## C54 TiSi2 with Zr substituted on Ti sites at the (113) twin boundary, one solute atom per 0.72 nm², with a the shortest axis and c the longest
PBEsol results
remark: not checked against measurements; the fracture surfaces are metastable
change in ideal work of separation per segregant atom, Rice-Wang thermodynamic model, segregant at its most favourable site on either fracture surface (negative if embrittling): -0.31 eV

## Ru replacing Si at the bilayer graphene/C54 TiSi2(001) coincidence interface, one solute atom per 0.59 nm², matched at 1:4 surface cells, rotated by 0.1°, graphene strained by -2.8% and -3.4%, with a the shortest axis and c the longest
rev-vdW-DF2 results
remark: the same calculation in r2SCAN missed its lab check; an idealized interface, with no sites tried inside the graphene; may depend strongly on the coverage; the fracture surfaces are metastable
Rice-Wang change in cleavage work per impurity atom (negative when embrittling), impurity left on the TiSi2 side of the cleaved interface: -0.09 eV

## boron at the Σ11 (332)[1-10] symmetric tilt boundary of body-centered cubic W, one solute atom per 0.94 nm²
r²SCAN results
remark: only its sign was checked against measurements
change in ideal work of separation per segregant atom, Rice-Wang thermodynamic model, segregant at its most favourable site on either fracture surface (negative if embrittling): 0.40 eV
change in work of separation per unit area (solute at its most stable site on either fracture surface): 0.07 J/m2

## Mo segregated at the Σ3 (111)[1-10] symmetric tilt grain boundary in fcc Rh, one solute atom per 0.75 nm²
r²SCAN results
remark: only its sign was checked against measurements; the host has moments that may be an artifact
change in ideal work of separation per segregant atom, Rice-Wang thermodynamic model, segregant at its most favourable site on either fracture surface (negative if embrittling): -0.27 eV
change in work of separation per unit area (solute at its most stable site on either fracture surface): -0.06 J/m2